## ordered RhIn₀.₅Ga₀.₅(103) surface [P4/mmm]
PBEsol results
work function: 4.6 eV

## A15 Nb₃Pt(221) surface [Pm-3n]
r2SCAN results
work function: 4.0 eV

## Ti3SbH [Pm-3m], (221) surface
PBEsol results
work function: 3.9 eV

## Ga₄HgRh₅(001) surface [P4/mmm]
r2SCAN results
work function: 4.3 eV

## AgHf₂(321) surface [I4/mcm]
r2SCAN+rVV10 results
work function: 3.9 eV

## GaHf₂N(10-11) surface [P6₃/mmc]
r2SCAN results
work function: 3.9 eV

## N₄Sc₅Zr(100) surface [C2/m]
r2SCAN results
work function: 2.6 eV

## Ca₃Mg₇Pt₄(111) surface [C2/m]
r2SCAN results
work function: 3.2 eV

## Al₂CLu₆(110) surface [Fm-3m]
r2SCAN+rVV10 results
work function: 3.5 eV

## Gd2Pt [Pnma], (001) surface
r2SCAN results
work function: 2.9 eV

## fcc Ca [Fm-3m], (111) surface
r2SCAN+rVV10 results
work function: 3.1 eV
experimental value: Ca (Fm-3m): work function = 2.96 eV (photoelectric effect)

## Co₄Pt(231) surface [I4/m]
r2SCAN results
work function: 4.7 eV